Within DFT-PBEsol, Ta3WC4 (P2/m) (remark: doubtful: it includes the strain energy of another functional's geometry) is found to have an E − E(C2/m order, 42% unlike pairs) of 0.826 meV atom⁻¹.